DFT-r2SCAN run on CuInSeS [I212121, #24] finished: crystal density = 5.26 g/cm3, energy relative to competing phases = 5 meV/atom, E_coh = 3.54 eV atom⁻¹